{"compound": "HfTiZr4Sn4", "space_group": "P4/m", "method": "HSE06 hybrid DFT", "calculated band gap [eV]": 0.00}
{"compound": "SnCd2HgS4", "space_group": "I-42m", "method": "DFT-LDA", "m_h* (harmonic average over directions) [m0]": 0.983}
{"compound": "15R-zinc sulphide", "system": "-0.75% uniaxial strain along [0001]", "expt.": "unstrained ZnS (phase not stated): band gap 3.6 eV (300 K)", "method": "HSE06 hybrid DFT", "calculated band gap [eV]": 3.38}
{"compound": "Ir₂AgRu₄", "space_group": "No. 44", "system": "on the lattice of Ni2AgRu4", "method": "DFT-LDA", "density of states N(E) averaged over approximately E_F ± 0.2 eV [states/eV per atom]": 0.879}
{"compound": "La₃RuSn", "space_group": "No. 221", "system": "at 2 GPa", "method": "HSE06 hybrid DFT", "calculated band gap [eV]": 0.00}
{"compound": "CoNiCu", "space_group": "No. 156", "system": "at 8 GPa", "method": "DFT-LDA", "magnetic moment [μ_B/atom]": 0.64}
{"compound": "Ba₂TiNbO₆", "space_group": "No. 123", "system": "+2.25% shear strain between [100] and [001]", "method": "r2SCAN meta-GGA", "nearest-neighbor distance averaged over all atoms [Å]": 2.176, "d_min(O–first shell) [Å]": 2.023, "longest O bond length in the first coordination shell [Å]": 2.027}
{"compound": "HgZr2Mo", "space_group": "P4/mmm", "system": "on the lattice of MgZr2Mo", "method": "TM", "calculated band gap [eV]": 0.00}
{"compound": "XeF2", "space_group": "I4/mmm", "system": "-1.5% uniaxial strain along [001]", "method": "r2SCAN+D3(BJ)", "m_e* [m0]": 1.28}
{"compound": "Zr₂GeSiO₈", "space_group": "No. 82", "method": "DFT (PBEsol)", "formation energy per atom [eV per atom]": -2.95}
{"compound": "TaNbWMo", "space_group": "No. 216", "system": "+0.75% uniaxial strain along [001]", "method": "MS1", "atomic volume [Å³/atom]": 16.6}
{"compound": "Be₅Fe", "space_group": "No. 216", "system": "+3% uniaxial strain along [001]", "method": "TM", "atomic volume [Å³/atom]": 8.2}